Calculated properties

orthorhombic ordered BaTe₀.₇₅Se₀.₂₅ (space group #47) / r²SCAN+rVV10 / average volume per atom: 41.4 Å3/atom